At the r2SCAN shifted to the HSE06 gap level, CaB3O5(OH) (space group #33) shows an index of refraction along a at a wavelength of 589 nm of 1.64, a refractive index nb at 589 nm of 1.63 and a refractive index for 589 nm light polarised parallel to the c-axis of 1.61. When CaB3O5(OH) (phase not stated) is measured, the refractive index is 1.65 (at 589 nm, greatest principal value) and the refractive index is 1.608 (at 589 nm, least principal value). At the DFT-r2SCAN level, LaYO2Te (space group I4mm) shows a me* of 3.50 m_0. At the DFT-r2SCAN level, ScRh2Bi (space group #225) shows a Fermi-level density of states of 1.30 per eV per atom. According to DFT-r2SCAN, Rh6AuIn5 (space group #65) has a real relative permittivity (n² − k²) at 633 nm of -0.75 and an imaginary relative permittivity (2nk) at 633 nm of 21. According to DFT-r2SCAN, Sr2PtIn6 (space group P-3m1) has an average atomic basin volume of strontium from Bader analysis of 20.4 Å^3, an average atomic basin volume of platinum from Bader analysis of 28.2 Å^3 and an average atomic basin volume of indium from Bader analysis of 27.8 Å^3. According to DFT-r2SCAN, Nb5Au4Si4 (space group #87) has an average interband contribution to Im(ε) in the 800–2500 nm range of 37. At the DFT-r2SCAN level, ScAgAl (space group #189) shows an orbital-resolved DOS at EF for Sc 3d (eV⁻¹ per Sc atom) of 0.58, an orbital-resolved DOS at EF for Ag 4d (eV⁻¹ per Ag atom) of 0.049 and an orbital-resolved DOS at EF for Al 3p (eV⁻¹ per Al atom) of 0.18. According to DFT-r2SCAN, Sr2Au3SnGe4 (space group #115) has an average Bader charge of Sr of 1.45 e, an average Bader charge of Au of -0.93 e, an average Bader charge of Sn of 0.18 e and an average Bader charge of Ge of -0.07 e.